At the PBEsol level, the band of the Si-O stretch of O bonded to Hf and Si (mixed with the Hf-O stretch of O bonded to Hf and Si; one mode per cell) at the reacting site before the step Hf-O-H* + InMe3 → Hf-O-InMe2* + CH4 (earlier: HfCl4 binds at O-H and loses Cl as HCl, then H2O replaces the grafted group's Cl with OH, releasing HCl (three times)) on α-cristobalite SiO2(101) with 4.9 single silanols per nm² (1.6 nm² cell) shows a d_avg of the bonds involved in the stretching mode of 1.619 Å.